A silicon-on-gallium substitution (Si_Ga) in Ni-Ga-Al compound Ni3Ga2Al (P-3m1) (1 out of 12) was studied in DFT-HSE06, where its energy of substitution equals -0.24 eV.
Within MACE-MPA-0+D3(BJ) (machine-learned potential), Y2Cu2O2SeS (Imma) is found to have an isotropic shear modulus μ (Hill approximation) of 33.80 GPa, a Hill-averaged Young's modulus of 88.71 GPa, a highest zone-center phonon frequency of the computed cell of 566.2 cm-1, an alloy formation enthalpy from the P4/nmm parent compounds YCuOSe and YCuOS of 5.109 meV/atom, a Voigt-Reuss-Hill Poisson ratio ν_VRH of 0.312 and a longitudinal acoustic velocity (polycrystalline average) of 4.533 km s⁻¹.